Calculated properties

| Formula | System | Functional | Remark | Oxygen-17 quadrupolar coupling C_Q [MHz] | Asymmetry parameter of the nuclear quadrupole interaction |
|---|---|---|---|---|---|
| amorphous InGaZnO4 | O atom (bonded to 1 In and 3 Zn; 3.28 Å from the defect) at an O vacancy holding one H (charge +1; as H on metal; the missing O was bonded to 3 In and 1 Zn; nearest metals Zn at 1.8 Å, In at 2.1 Å, In at 2.4 Å, In at 2.5 Å and Ga at 3.6 Å) | r²SCAN | such values missed their lab check; a learned potential made the glass | 3.19 | 0.67 |